Simulation summary

| Compound | Space group | System | Functional | V/N [Å^3/atom] |
|---|---|---|---|---|
| TiCoAl | #107 | -1.5% uniaxial strain parallel to [001] | HSE06 | 13.2 |
| Sr$_{2}$RuHgO$_{6}$ | #12 | - | PBEsol | 13.7 |
| AlB$_{4}$N$_{5}$ | #44 | (001) plane strained biaxially by +1% | GFN1-xTB (tight binding) | 7.0 |
| WHfTiO6 | P312 | - | rMS-RPBEl | 11.4 |
| Zr$_{3}$Sc$_{3}$Ru$_{2}$Pt$_{4}$ | #139 | - | TM | 17.6 |
| Mg$_{2}$AuInSe$_{4}$ | #8 | - | WC | 26.9 |
| HfSn2S6 | R-3 | at 0.5 GPa | optB86b-vdW | 22.6 |
| Na$_{2}$Li$_{2}$SSe | #99 | - | r2SCAN+rVV10 | 18.4 |